intermetallic Nb4Co5Ni3 in Pm / DFT (PBEsol) / formation energy -0.2 eV/atom
Sr2Nb3O8 (strontium niobium oxide) in C2/m / DFT (PBEsol) / formation energy -2.8 eV/atom
SbNS2Cl6 in Immm, at 4 GPa / DD-RSH-CAM / computed band-gap energy 3.1 eV
alpha-sodium monouranate, sheared by +4.5% between the [010] and [100] axes / DD-r2SCANH+SOC / computed band-gap energy 4.8 eV